Ni₂RhW [#62] was studied in r2SCAN, where its density of states at the Fermi level with spin-orbit coupling equals 0.64 per eV per atom and its cohesive energy including spin-orbit coupling equals 5.64 eV per atom.
Within r2SCAN, AgTi₅ [#65] is found to have a 3d-projected electron count per Ti site in the occupied bands of 2.9, a mean energy of the filled titanium 3d states measured from the Fermi level of -1.13 eV, a 4d-projected electron count per Ag site in the occupied bands of 9.7 and a mean energy of the filled silver 4d states measured from the Fermi level of -5.24 eV.
AuPdTaV [#99] was studied in r2SCAN, where its Ta–Pd nearest-neighbor distance equals 2.71 Å and its V–Au nearest-neighbor distance equals 2.72 Å.
SrCaPd2Sn4 [Amm2] was studied in r2SCAN, where its abs(C_Q) for Ca equals 1.27 MHz and its maximum calcium nuclear quadrupole resonance (NQR) frequency equals 0.260 MHz.
Within r2SCAN, TiCr2 [Fd-3m] is found to have an average Bader volume of Ti of 10.4 Å^3 and an average Bader volume of Cr of 14.7 Å^3.
B₆Ba₇BiO₁₈ [#148] was studied in HSE06, where its calculated smallest direct gap equals 1.75 eV and its calculated E_g (with SOC) equals 1.00 eV.
Within r2SCAN shifted to the HSE06 gap, Ag₂F₆Ru [#12] is found to have a n_∞ of 1.82, an electronic part of the relative permittivity (ε_el) of 3.31, a 589 nm refractive index of 1.89, a long-wavelength birefringence of 0.043, a 589 nm birefringence of 0.053 and a threshold energy for direct absorption of 1 per micrometer of 2.50 eV.
Within r2SCAN + SOC, CeHfO₈Ti₂ [#82] is found to have a VB spin splitting of 57 meV and a conduction-band spin splitting of 35 meV.
STeV [#12] was studied in r2SCAN+rVV10, where its ρλ figure of merit along the worst transport axis equals 212 ×10⁻¹⁶ Ω m².
Within r2SCAN, Gd2MgRhO6 [P21/c] is found to have a ΔH_f of -2.76 eV per atom.
Li₄Se₈UY₃ [#166] was studied in r2SCAN, where its V_zz(Y) equals 0.71 ×10²¹ V/m² and its quadrupole asymmetry parameter for yttrium equals 0.45.
Within HSE06, CH₄O₇P₂Pu [#2] is found to have a calculated band gap of 3.28 eV.
FeMo₃Nb₆ [#11] was studied in r2SCAN, where its magnetic moment per atom equals 0.00 μB per atom.
Within r2SCAN+rVV10 shifted to the HSE06 gap, Cs3La2NpSe6 [C2/m] is found to have a n_∞ of 2.23, an electronic part of the relative permittivity (ε_el) of 4.97, a 589 nm refractive index of 2.42, a long-wavelength birefringence of 0.136, a 589 nm birefringence of 0.293 and a threshold energy for direct absorption of 1 per micrometer of 2.23 eV.
Within r2SCAN+rVV10, AmBr₂ (americium dibromide) [#62] is found to have an Am atomic magnetic moment μ(Am) of 6.64 Bohr magnetons.
Ir₂MgSn [#225] was studied in r2SCAN, where its free-carrier plasma frequency equals 4.35 eV, its v_F,rms equals 5.52 ×10⁵ m/s and its ρ_0λ product equals 21.1 ×10⁻¹⁶ Ω m².